At the r2SCAN+rVV10 level, the reaction SnH3* + H* → SnH2* + H2(g) (elimination from an adsorbed fragment; the group's H leaves with the other site's H) at two bonded surface atoms (Ge-SnH3 and Ge-H) on otherwise hydrogen-covered (110) surface of silicon (1.25 nm² cell) (remark: the path's product lies well above the lowest) shows a zero-point correction to the reaction energy (to the separated products) of -0.13 eV.
At the PBEsol on r2SCAN geometries level, Pd on Mo's site in MoN [Pnma] (rich limits set by the pure elements or spontaneous vacancies, ignoring other compounds) (remark: not checked against measurements; the perfect host can distort, which makes this less sure) shows a solution energy (Mo-rich, Pd from bulk Pd) of 2.94 eV and a solution energy (N-rich, Pd from bulk Pd) of 1.87 eV.
According to HSE06 on r2SCAN geometries, an In atom (bonded to 5 O; 3.96 Å from the defect) at interstitial H (charge -1; as H on metal; nearest metals In at 1.8 Å, Ga at 2.9 Å, Ga at 3.0 Å, Ga at 3.2 Å and Ga at 3.3 Å) in amorphous InGaO_x (In/Ga = 1/1) (remark: such values missed their lab check, which had only other elements; a learned potential made the glass; usually not the lowest form at this charge) has a quadrupole coupling C_Q of ¹¹⁵In of 319 MHz.
According to ωB97X-D3(BJ), the transition state of the gas-phase ligand exchange WH3F3 + SiH4 → WH4F2 + SiH3F (singlet path) has a magnitude of the imaginary frequency of 322 cm-1, a W-Si distance (additional bond between the two reactants) of 3.04 Å, a W-Si Mayer bond order (additional bond between the two reactants) of 0.16 and a total Hirshfeld charge on the first reactant's atoms of 0.02 e.